{"compound": "Ag6Ga5Zn", "space_group": "No. 12", "method": "PET-OMAD-S (machine-learned potential)", "average volume per atom [Å³ per atom]": 16.3}
{"compound": "Al2CoHf", "system": "slab model of the (001) surface, ≈13-Å-thick layer with the outermost Al substituted by Sn, indices in the ordered crystal's lattice basis", "method": "HISS", "calculated electronic band gap [eV]": 0.00}
{"compound": "MgZr3Pt2PdIn2", "space_group": "Cm", "system": "neutral In-on-Zr antisite (13-fold site), 27-atom cell", "method": "r²SCAN", "density of electronic states g(E) within roughly 0.4 eV on either side of the Fermi level [states/eV per atom]": 0.471}
{"compound": "CoCuPt2", "system": "slab model of the (110) surface, approx. thickness 8 Å, Al instead of the outermost Co", "method": "HSE06", "remark": "doubtful", "work function φ [eV]": 4.93}
{"compound": "(110)-oriented Mg4ScZn5 surface", "space_group": "No. 123", "system": "4.6 Å thick", "method": "r²SCAN", "remark": "doubtful: the cells may differ in a second way, such as a distortion that only some of them made, so their differences needn't come from the stated change", "density of electronic states g(E) within roughly 0.2 eV on either side of the Fermi level [states/eV per atom]": 0.391}
{"compound": "Cu3Si2", "space_group": "R-3m", "method": "HISS", "calculated electronic band gap [eV]": 0.00}
{"compound": "GaTi2", "space_group": "No. 139", "system": "neutral Ga vacancy (V_Ga), 27 atoms per supercell", "method": "r²SCAN", "mean outward NN displacement Δr around the defect [angstrom]": -0.096, "maximum host-atom displacement [angstrom]": 0.234}
{"compound": "MnCo2Ge", "space_group": "Fm-3m", "system": "As substituting for Mn, 12.5% As", "method": "r²SCAN", "unit-cell edge length a [angstrom]": 5.706, "⟨dNN⟩ (dopant site, 8-fold coordination) [angstrom]": 2.408, "ΔV/V (per-atom volumes) [%]": 1.115}
{"compound": "ordered Ba2CdAs1.5P0.5", "space_group": "No. 8", "method": "PET-OMat-S (machine-learned potential)", "average volume per atom [Å³ per atom]": 33.1}
{"compound": "Heusler YCu2In", "space_group": "Fm-3m", "system": "(110) surface, 4.6 Å film", "method": "LDA", "remark": "doubtful", "density of electronic states g(E) within roughly 0.2 eV on either side of the Fermi level [states/eV per atom]": 0.651}
{"compound": "(10-10)-oriented Al3CuNb2 surface", "space_group": "No. 194", "system": "8.8 Å thick", "method": "mBEEF", "work function φ [eV]": 4.28}
{"compound": "Ba5O14V5", "space_group": "No. 164", "method": "PBEsol+SOC", "density of electronic states g(E) within roughly 0.4 eV on either side of the Fermi level [states/eV per atom]": 0.380, "maximum local spin moment [Bohr magnetons]": 1.686, "largest orbital moment magnitude on any atom [Bohr magnetons]": 0.035}